Computed values

| compound | space group | system | method | remark | isotropic ¹⁷O HFCC [MHz] | ¹⁷O anisotropic hfi parameter (A∥ − a)/2 [MHz] |
|---|---|---|---|---|---|---|
| cubic Y2O3 | Ia-3 | Al on Y's site next to Ge on Y's site, charge 0, spin 1/2, on the Y site with 6 O at a mean 2.28 Å and the Y site with 6 O at a mean 2.28 Å, about C1 symmetry, nucleus: O with 3 Y at 2.16 to 2.23 Å, 2.63 Å from the atom with the most spin | r²SCAN on HSE06 geometries | this charge is never the stable one; in a test radical the isotropic part was over 25% off the all-electron value | -44.3 | -10.1 |